{"formula": "trigonal molybdenum nickel silicide (MoNi15Si24)", "sg": "P3m1, #156", "xc": "DFT-r2SCAN", "formation energy from the elements [eV per atom]": -0.33}
{"formula": "orthorhombic Zr-Ti-Bi compound ZrTi2Bi", "sg": "Cmcm, #63", "xc": "DFT-r2SCAN", "formation energy from the elements [eV per atom]": -0.32}
{"formula": "hexagonal zirconium copper antimonide (Zr5CuSb3)", "sg": "P6_3/mcm, #193", "xc": "DFT-r2SCAN", "formation energy from the elements [eV per atom]": -0.77}
{"formula": "monoclinic hafnium titanium oxide (HfTi2O6)", "sg": "P2_1/c, #14", "case": "without spin polarization", "xc": "DFT-r2SCAN", "formation energy from the elements [eV per atom]": -3.46}
{"formula": "tetragonal calcium beryllium nitride (CaBe2N2)", "sg": "I4/mcm, #140", "xc": "DFT-r2SCAN", "formation energy from the elements [eV per atom]": -1.27}
{"formula": "Al7C3N3", "sg": "P63mc", "xc": "DFT-PBEsol", "formation energy from the elements [eV per atom]": -0.63}
{"formula": "monoclinic PS24Ti48", "sg": "P2/m, #10", "case": "without spin polarization", "xc": "DFT-r2SCAN", "formation energy from the elements [eV per atom]": -1.19}
{"formula": "monoclinic Ti-V compound Ti4V3", "sg": "P2_1/m, #11", "xc": "DFT-PBEsol", "formation energy from the elements [eV per atom]": 0.10}